Computed values

Crystal	System	Theory	Remark	Result
clean (110) surface of tungsten	surface W atom (bonded to 10 W, and to Ru of the adsorbate; level with the adsorbate-free surface's top heavy atom; one of 2 alike) beside intact adsorbed RuCp2, adsorption density 0.88 nm⁻²	r2SCAN on r2SCAN+rVV10 geometries	partly dissociated, with a bond stretched by over 18%	ground-state q_Bader(W) 0.12 e; net Bader charge of the core-ionized tungsten atom, core-hole charge included -0.49 e; full span of initial-state W 4f7/2 XPS shifts within the set of like atoms (highest − lowest) 0.15 eV
one W interstitial in porous carbon-doped oxide (SiCOH) with a methyl-to-Si ratio of 2/3	for q = 0, averaged over cells with only the lowest-energy site of each counted	DFT (r2SCAN)	the glass is a bond-switching model	net Bader charge of W 1.76 e; N↑ − N↓ 0.7 Bohr magnetons
α-quartz SiO2(10-10) carrying 7.6 nm⁻² of vicinal silanols	W atom (in F5W; bonded to 5 F, and to O of the surface) of the adsorbed product of the step O-H* + WF6 → O-WF5* + HF, adsorption density 0.76 nm⁻²	r2SCAN on r2SCAN+rVV10 geometries	the product may have lower forms; less sure, as electrons probably drifted into a level that the hole pulls down	net Bader charge of the core-ionized tungsten atom, core-hole charge included 3.22 e; increase in the adsorbate's Bader electron population with the core hole (an overestimate of the charge transfer) 0.47